Calculated properties

compound & symmetry & system & theory & remark & effective mass of electrons [m0] \\
\hline
TiSiC$_{2}$ & P3m1, trigonal & - & RPBE & doubtful & 0.26 \\
Lu$_{4}$Ag$_{2}$LiCuS$_{8}$ & Cm, monoclinic & (001) biaxial strain, ε$_{∥}$ = -2.25%, ε$_{⊥}$ = 0 & DFT (PBEsol) & doubtful & 0.72 \\
ScSbSe$_{3}$ & R3m, rhombohedral & - & DFT-LDA & - & 0.67 \\
MgCd$_{3}$Zn$_{3}$Se$_{7}$ & R3m, rhombohedral & +4.5% biaxial strain parallel to (0001) & DFT-LDA & - & 0.09 \\
ordered Hf$_{0.5}$Zr$_{0.5}$O$_{2}$ & Pc, monoclinic & (001) biaxial strain, ε$_{∥}$ = +3%, ε$_{⊥}$ = 0 & DFT (PBE) & doubtful & 1.72 \\
ordered In$_{1.5}$Ga$_{0.5}$O$_{3}$ & R3, rhombohedral & +0.75% biaxial strain parallel to (0001) & DFT (PBEsol) & - & 0.16 \\
CuCrO$_{2}$ & C2/m, monoclinic & -0.5% biaxial strain parallel to (001) & DFT (PBEsol) & - & 0.91 \\
Al$_{3}$As$_{3}$N$_{8}$ & Pm, monoclinic & - & rev-vdW-DF2 & - & 0.34 \\
Na3Li3P2 & P3m1 & - & revPBE & - & 0.17 \\
LiZnPO$_{4}$ & I$\bar{4}$, tetragonal & +2% axial strain in the [001] direction & DFT (PBEsol) & - & 0.53 \\
TiSiO$_{4}$ & F$\bar{4}$3m, cubic & - & PBEsol+U & - & 3.42 \\
Ba$_{3}$SrNb$_{2}$O$_{9}$ & P6$_{3}$/mmc, hexagonal & - & WC & doubtful & 1.59 \\